First-principles data

Within HSE06 + transition-state theory with a kT/h prefactor, O vacancy close to the Si(001)/HfO2 interface (0.3 Å into the amorphous HfO2 from interface 1, the upper (001) face of Si against HfO2, total charge +1, reaction: H in the O vacancy → the vacancy + H on a nearby anion) (remark: one path at one site in one model; not checked against measurements) is found to have a log10 of the zero-point-corrected forward rate per second (at 125 °C) of -12.1, a log10 of the zero-point-corrected forward rate per second (at 400 °C) of -1.6, a log10 of the zero-point-corrected reverse rate per second (at 125 °C) of -12.7 and a log10 of the zero-point-corrected reverse rate per second (at 400 °C) of -2.0.
The reaction H(g) + H* → H2(g) (abstraction by a radical) at a surface N atom on H-covered AlN(000-1) (H on three top atoms in four, 1.00 nm² cell) was studied in transition-state theory on RPBE//r2SCAN+rVV10 (remark: r2SCAN+rVV10 missed its lab check on barriers), where its log10 of the rate of crossing the barrier in s⁻¹ (from the gas at 1 Torr, per free site, 1100 °C) equals 4.7, its log10 of the rate of crossing the barrier in s⁻¹ (from the gas at 1 Torr, per free site, 1350 °C) equals 4.8 and its log10 of the rate of crossing the barrier in s⁻¹ (from the gas at 1 Torr, per free site, 1600 °C) equals 5.0.
Within r2SCAN ΔSCF on r2SCAN+rVV10 geometries, a C atom (in CO; bonded to O, and to 3 Cu of the surface) of reacted tricarbonyl(1,3-cyclohexadiene)ruthenium (split into C8H8O2Ru (on Cu) and CO (on Cu)) on bare (111)-oriented copper surface (1.14 nm⁻² coverage) (remark: not checked against measurements; other products may be lower) is found to have a core-level C 1s binding-energy shift (relative to C bonded to O and Ru in gaseous Ru(chd)(CO)3, after adding the adsorbate-free surface's work function) of -2.55 eV, an initial-state part of the C 1s shift (relative to C bonded to O and Ru in gaseous Ru(chd)(CO)3, after adding the adsorbate-free surface's work function) of 0.76 eV and a final-state (screening) part of the C 1s shift (relative to C bonded to O and Ru in gaseous Ru(chd)(CO)3, after adding the adsorbate-free surface's work function) of -3.31 eV.
A C atom (in C2F3O2; bonded to 3 F and C) of reacted CF3COOH (split into C2F3O2 (on Ti) and H (on N)) on bare TiN (100) substrate (0.86 nm⁻² coverage) was studied in PBEsol ΔSCF on r2SCAN+rVV10 geometries (remark: its lab check passed, but had no case like this; other products may be lower; a charge-transfer final state, so the main line may lie higher), where its core-level C 1s binding energy (from the Fermi level, calibrated to one measured line) equals 292.23 eV.
Within r2SCAN+rVV10, a neutral Y atom on Ga's site in 2×2-reconstructed GaN(0001) surface with N adatoms and H coverage (lateral cell area of 1.05 nm²) (remark: this method missed its lab check) is found to have a segregation energy from the fifth atomic layer to the top atomic layer (a covered site) (negative if favourable) of 0.38 eV, a segregation energy from the fifth atomic layer to the top atomic layer (a site that bears an adatom) (negative if favourable) of -1.63 eV and a segregation energy from the fifth atomic layer to the third atomic layer (negative if favourable) of -1.38 eV.
Within RPBE, Co on Al's site in Ru2Al3 (space group I4/mmm) (the 4e Al site) is found to have a local magnetic moment of the Co defect atom along the cell's of 1.68 μB.
the gas-phase silylation Ru(Me-amd)2(CO)2 + Si2H6 → Ru(Me-amd)(SiH3)(CO)2 + SiH3N(C(CH3)(NCH3))(CH3) (Me-amd: N,N'-dimethylacetamidinate) was studied in ωB97X-D3(BJ), where its Si-N distance (new bond in the second product) equals 1.76 Å, its Si-N Mayer bond order (new bond in the second product) equals 1.14 and its Hirshfeld charge on the Si in the second product equals 0.32 e.
the second transition state in the aqueous cleavage of the Si-O bond of Si(OH)3-OPO(OH)2 (a cluster model of phosphosilicate glass) by water (helped by H3PO4) (3 further explicit waters, etchant at 1 mol/L, associative path; at this point: H transfer) was studied in ωB97M-V/SMD//B3LYP-D4, where its Si-O Wiberg bond order (bond to the leaving group) equals 0.47, its intrinsic atomic orbital charge on the central Si equals 1.89 e and its intrinsic atomic orbital charge on the leaving O equals -0.97 e.